Simulation summary

When S replacing O (SO) in baddeleyite-type hafnia (3-coordinate O site, mean O–Hf bond length 2.08 Å, spin-only moments 0 μB (charge +2) and 1 μB (charge +1)) is calculated with HSE06 (remark: it has rearranged away from the named sites; one charge is never the lowest (negative U); such energies were too low in their lab check), the Eem^vert (e⁻ capture, initial q = +2) is 0.93 eV and the vertical photoionisation energy for electron release from charge state +1 is 5.56 eV. We ran HISS on interstitial As in diamond cubic Si (space group Fd-3m) (net spin 1 μB at charge 0 and 0 μB at charge -1) (remark: such values missed their lab check) and found that its Eem^vert (e⁻ capture, initial q = 0) is 0.27 eV, its vertical photoionisation energy for electron release from charge state -1 is 0.55 eV, its vertical luminescence energy for valence-band hole capture, initial defect charge -1 is 0.86 eV and its E_abs for hole photoemission to the valence band from q = 0 (vertical) is 1.15 eV. We ran r²SCAN on a Rh interstitial defect (Rh_{i}) in 4H-silicon carbide (space group P6_3mc) (total spin moment of 1 μB in the 0 charge state and 0 μB in the -1 charge state) (remark: such energies were too low in their lab check) and found that its Eem^vert (e⁻ capture, initial q = 0) is 0.72 eV, its vertical photoionisation energy for electron release from charge state -1 is 1.96 eV, its vertical luminescence energy for valence-band hole capture, initial defect charge -1 is 0.65 eV and its E_abs for hole photoemission to the valence band from q = 0 (vertical) is 1.89 eV. We ran HISS on a vacancy–Ge defect pair (VN–GeSi) in beta-silicon nitride (N sublattice position coordinated by 3 Si atoms, mean separation 1.74 Å, total spin magnetization 1 μB (charge state -2), 0 μB (charge state -3), metastable state of the -2 defect) (remark: it has rearranged away from the named sites; such values missed their lab check) and found that its Eem^vert (e⁻ capture, initial q = -2) is 0.84 eV, its vertical photoionisation energy for electron release from charge state -3 is 3.11 eV, its vertical luminescence energy for valence-band hole capture, initial defect charge -3 is 3.52 eV and its E_abs for hole photoemission to the valence band from q = -2 (vertical) is 5.78 eV.